DFT results

compound & symmetry & functional & computed band gap [eV] \\
\hline
B₂NP & I4̄2d & LAK & 3.06 \\
Mg2Rh & C2/c & HISS & 0.00 \\